DFT results

gaseous IrCl
functional: PBE0-D3(BJ)
remark: spin-orbit coupling is treated only roughly
Ir-Cl bond distance, center to ligand: 2.146 Å
q(Ir) of the central atom, IAO: 0.28 e
net Bader charge on the Ir center: 0.35 e

the gas-phase ligand exchange IrF6 + TiCl4 → IrClF5 + TiCl3F
functional: ωB97X-D3(BJ)
r_Ir–Cl (new bond in product 1): 2.19 Å
Ir-Cl Mayer BO (bond formed, product 1): 1.17
first product's Hirshfeld charge on iridium: 0.78 e
new Ti–F bond length in the second product: 1.73 Å
BO_Mayer(Ti–F) of the new bond in product 2: 1.03
Hirshfeld (stockholder) charge on the second product's Ti atom: 0.52 e

gas-phase insertion reaction of SiCl2 with IrCl(CO)3 giving Ir(SiCl3)(CO)3
functional: ωB97X-D3(BJ)
Ir–Cl distance in the product (broken bond): 3.68 Å
Mayer bond order of the broken Ir-Cl bond in the product: 0.02
interatomic distance R(Ir-Si) of the newly created bond in the product: 2.40 Å
Mayer bond order between the newly bonded Ir and Si atoms in the product: 0.79
interatomic distance R(Si-Cl) of the newly created bond in the product: 2.06 Å
Mayer bond order between the newly bonded Si and Cl atoms in the product: 1.16

gas-phase insertion reaction of SiH2 with IrCl3 giving Ir(SiH2Cl)Cl2
functional: ωB97X-D3(BJ)
Ir–Cl bond distance (reacting bond, first reactant): 2.18 Å
BO_Mayer(Ir–Cl) of the reacting bond in reactant 1: 1.14
net charge on the Ir atom in reactant 1 by Hirshfeld partitioning: 0.28 e

product complex for the gas-phase ligand-exchange reaction IrCl(CO)3 + Al(CH3)3 → Ir(CH3)(CO)3 + Al(CH3)2Cl, 2S+1 = 1
functional: ωB97X-D3(BJ)
r_Ir–Cl (bond cleaved in the reaction): 3.64 Å
Mayer bond index of the Ir-Cl bond that the reaction cleaves: 0.03
r_Al–C (bond cleaved in the reaction): 3.62 Å
Mayer bond index of the Al-C bond that the reaction cleaves: 0.00
separation of the iridium and carbon atoms between which the reaction forms a bond: 2.12 Å
Mayer bond order for the iridium–carbon bond established in the course of the reaction: 0.87

gas-phase insertion reaction of SiH2 with IrCl(CO)3 giving Ir(SiH2Cl)(CO)3
functional: ωB97X-D3(BJ)
Ir–Cl bond distance (reacting bond, first reactant): 2.33 Å
BO_Mayer(Ir–Cl) of the reacting bond in reactant 1: 0.75
net charge on the Ir atom in reactant 1 by Hirshfeld partitioning: 0.00 e

gas-phase adduct of IrCl3 with Si2H6 preceding the silylation step that forms Ir(SiH3)Cl2 and SiH3Cl, triplet state
functional: ωB97X-D3(BJ)
r_Ir–Cl (bond cleaved in the reaction): 2.27 Å
Mayer bond index of the Ir-Cl bond that the reaction cleaves: 0.87
Si···Si separation for the bond broken by the reaction: 2.45 Å
MBO(Si–Si), bond broken by the reaction: 0.72
separation of the iridium and silicon atoms between which the reaction forms a bond: 2.31 Å
Mayer bond order for the iridium–silicon bond established in the course of the reaction: 0.67

gaseous IrClBr⁻, triplet, anion of: bromochloroiridium
functional: ωB97X-D3(BJ)
iridium–chlorine distance: 2.273 Å
iridium–bromine distance: 2.399 Å
bromine–iridium–chlorine angle: 180 °

initial complex formed between IrCl(CO)3 and SiCl2 in the gas phase en route to the insertion product Ir(SiCl3)(CO)3, 2S+1 = 1
functional: ωB97X-D3(BJ)
r_Ir–Cl (bond cleaved in the reaction): 2.43 Å
Mayer bond index of the Ir-Cl bond that the reaction cleaves: 0.61
separation of the iridium and silicon atoms between which the reaction forms a bond: 2.20 Å
Mayer bond order for the iridium–silicon bond established in the course of the reaction: 1.18
separation of the silicon and chlorine atoms between which the reaction forms a bond: 4.24 Å
Mayer bond order for the silicon–chlorine bond established in the course of the reaction: 0.07

transition structure for gas-phase silyl-group transfer between IrCl3 and SiH4 to form Ir(SiH3)Cl2 and HCl, S = 1 pathway, step 1 of 2
functional: ωB97X-D3(BJ)
r_Ir–Cl (bond cleaved in the reaction): 2.23 Å
Mayer bond index of the Ir-Cl bond that the reaction cleaves: 1.04
r_H–Si (bond cleaved in the reaction): 1.86 Å
Mayer bond index of the H-Si bond that the reaction cleaves: 0.31
separation of the iridium and silicon atoms between which the reaction forms a bond: 2.40 Å
Mayer bond order for the iridium–silicon bond established in the course of the reaction: 0.75

transition state of the gas-phase ligand metathesis of IrCl3 with Si2H6 yielding IrHCl2 and SiH3SiH2Cl, triplet channel
functional: ωB97X-D3(BJ)
distance between the Ir and Cl atoms of the bond being broken: 2.38 Å
bond order (Mayer) of the Ir–Cl bond undergoing cleavage: 0.56
distance between the Si and H atoms of the bond being broken: 3.32 Å
bond order (Mayer) of the Si–H bond undergoing cleavage: 0.00
distance between the Ir and H atoms of the bond being made: 1.59 Å
Mayer bond order (MBO) of the Ir–H bond being formed: 0.87

gaseous [IrCl(CO)2]2
functional: PBE0-D3(BJ)
Ir-Cl bond distance, center to ligand: 2.385 Å
Ir-C bond distance, center to ligand: 1.831 Å
q(Ir) of the central atom, IAO: 0.38 e
net Bader charge on the Ir center: 0.66 e
separation of the two central atoms: 3.571 Å

gaseous IrCl(CO)⁺, doublet, cation of: carbonylchloroiridium
functional: ωB97X-D3(BJ)
iridium–chlorine distance: 2.125 Å
iridium–carbon distance: 1.839 Å
carbon–iridium–chlorine angle: 95 °

gaseous IrCl4
functional: PBE0-D3(BJ)
remark: a ground state's spin is unsure
Ir-Cl bond distance, center to ligand: 2.214 Å
q(Ir) of the central atom, IAO: 1.04 e
net Bader charge on the Ir center: 1.25 e

transition state of the gas-phase ligand metathesis of IrCl(CO)3 with Zn(C2H5)2 yielding Ir(C2H5)(CO)3 and Zn(C2H5)Cl, singlet PES
functional: ωB97X-D3(BJ)
distance between the Ir and Cl atoms of the bond being broken: 2.36 Å
bond order (Mayer) of the Ir–Cl bond undergoing cleavage: 0.63
distance between the Zn and C atoms of the bond being broken: 2.00 Å
bond order (Mayer) of the Zn–C bond undergoing cleavage: 0.90
distance between the Ir and C atoms of the bond being made: 3.04 Å
Mayer bond order (MBO) of the Ir–C bond being formed: 0.07

pre-reactive complex of the abstraction IrCl(CO)3 + H → Ir(CO)3 + HCl in the gas phase, total electron spin 1/2
functional: ωB97X-D3(BJ)
r_Ir–Cl (bond cleaved in the reaction): 2.34 Å
Mayer bond index of the Ir-Cl bond that the reaction cleaves: 0.73
separation of the hydrogen and chlorine atoms between which the reaction forms a bond: 2.93 Å
Mayer bond order for the hydrogen–chlorine bond established in the course of the reaction: 0.00